First-principles data

Task: estimate the DFT (r2SCAN) result for the (100) surface of monoclinic HfN$_6$Ti$_3$Zr$_2$ (#12) (4.7 Å thick film).
Answer: DOS within ~0.2 eV of E$_F$ 0.531 states/eV per atom